VPd [P2/m] was studied in r²SCAN (remark: doubtful: the result may have an error that comes from the set-up or the analysis), where its average distance from the Pd site to its first coordination shell equals 2.754 Å.